Simulation summary

formula & case & functional & remark & result \\
\hline
methylated amorphous SiO2 (a model of SiOCH), with 2.8 Si-CH3 and 1.4 OH per nm² & reaction [C4H9O3P]H* + Hf(NMe2)4 → [C4H9O3P]Hf(NMe2)3* + HNMe2 (Hf(NMe2)4 = tetrakis(dimethylamido)hafnium) at a full inhibitor layer of butylphosphonic acid (bound by BuPO3H2 + OH* → PC4H10O3* + H2O; 0.7 per nm²), 1.45 nm² cell & r²SCAN+rVV10 & not checked against measurements; from a constrained structure, not a true saddle; one patch of a glass that a learned potential made; the slab may have a lower form & transition-state energy relative to the separated reactants -1.03 eV \\
bare (0001) face of ruthenium & reaction C2H3O2* + H2 → AcOH + H* at a full inhibitor layer of acetic acid (bound by AcOH → C2H3O2* + ½ H2; 7.6 per nm²), supercell area of 1.57 nm² & optB88-vdW//r²SCAN+rVV10 & r2SCAN+rVV10 missed its lab check on layers' densities and losses & transition-state energy relative to the separated reactants 1.58 eV; ΔEr for forming the adsorbed products from the non-interacting reactants 0.94 eV; reaction energy including product desorption, relative to the separated reactants 1.76 eV; overall reaction energy, separated reactants to separated products (annealed surface) 1.23 eV; ΔE_des (gaseous product) 0.82 eV \\
amorphous HfO2 with 6.7 OH per nm² & reaction O-H* + Hf(MeCp)2Me(OMe) → O-Hf(MeCp)2Me* + MeOH (Hf(MeCp)2Me(OMe) = methoxo(methyl)bis(methylcyclopentadienyl)hafnium) at a full inhibitor layer of trimethoxy(propyl)silane (bound by Si(nPr)(OMe)3 + H* → SiC5H13O2* + CH4O; 2.5 per nm²), 1.19 nm² cell & optB88-vdW//r²SCAN+rVV10 & not checked against measurements; a structure isn't fully relaxed; from a constrained structure, not a true saddle; one patch of a glass that a learned potential made & transition-state energy relative to the separated reactants 3.76 eV; activation energy Ea referenced to the adsorbed state 4.85 eV; increase in TS energy caused by the inhibitor, relative to the uninhibited surface, each at its best site 4.53 eV \\
amorphous Si3N4 with surface densities of 4.3 NH2 and 4.3 NH per nm² & reaction N-H* + Ru(tmm)(CO)3 → N-Ru(CO)3(tmm·H)* (Ru(tmm)(CO)3 = tricarbonyl(trimethylenemethane)ruthenium) at a full inhibitor layer of HCOOH (bound by HCOOH + NH2* → CHO2* + NH3; 4.3 per nm²), less one molecule per cell,, supercell area of 1.16 nm² & optB88-vdW//r²SCAN+rVV10 & not checked against measurements; from a constrained structure, not a true saddle; its edge-sharing tetrahedra may be unusually reactive; one patch of a glass that a learned potential made; the slab has a lower form; the true top may be higher & transition-state energy relative to the separated reactants 0.55 eV; activation energy Ea referenced to the adsorbed state 1.34 eV; increase in TS energy caused by the inhibitor, relative to the uninhibited surface, each at its best site 0.42 eV \\